DFT results

Task: estimate the r²SCAN+D3(BJ) result for TiHf2Se6 in C2/m, no. 12 (uniaxial strain ∥ [010]: +1%, transverse dimensions constant).
Answer: elastic strain energy 0.829 meV atom⁻¹ and uniaxial stress (+ tensile, − compressive) 1.248 GPa

Task: estimate the RS-DDH result for AuPbTeF in P4/nmm.
Answer: calculated bandgap 0.69 eV